DFT results

When a silicon dangling bond back-bonded to three silicon atoms near the interface of HfO2 with Si(001) (0.6 Å into the Si from interface 1, the upper (001) face of Si against HfO2, total charge 0, reaction: Si• + NH3 → Si-NH2 + H) is calculated with r2SCAN+rVV10 (remark: one path at one site in one model; the bonds that change differ from those named; the released atom ends up bonded, not free; the products have a lower arrangement; not checked against measurements), the energy of the final state with respect to the neutral dangling bond plus free NH3 is 0.30 eV. When a silicon dangling bond back-bonded to three silicon atoms near the interface of Al2O3 with Si(001) (0.5 Å into the Si from interface 2, the lower (001) face of Si against Al2O3, total charge 0, reaction: Si• + NH3 → Si-NH2 + H) is calculated with LC-ωPBE (remark: one path at one site in one model; the bonds that change differ from those named; the end is hardly a minimum; the products have a lower arrangement; not checked against measurements), the energy of the final state with respect to the neutral dangling bond plus free NH3 is 0.76 eV.